With HSE06+D3(BJ), we obtain for a neutral Se-on-Hg antisite (site 2 of 3) in ordered Hg₀.₆Zn₀.₄Se₀.₂Te₀.₈ (Cm, monoclinic) (supercell of 30 atoms) a theoretical widest gap in the density of states around EF of 0.850 eV and a theoretical HOMO-LUMO energy gap ΔEHL of 0.850 eV.
Calculations on a neutral W-on-Mo antisite in ordered Mo₀.₅W₀.₅O₃ (P4mm, tetragonal) (supercell of 32 atoms) with r²SCAN yield a theoretical widest gap in the density of states around EF of 0.572 eV and a theoretical HOMO-LUMO energy gap ΔEHL of 0.572 eV.